Computed values

With GGA-PBEsol, we obtain for MgCdGa4O8 in R3m (remark: doubtful: the cell and its end members may not have kept one structure) a ΔH$_{mix}$ relative to MgGa$_{2}$O$_{4}$ (R3m) and CdGa$_{2}$O$_{4}$ (R3m) of -0.994 meV per atom.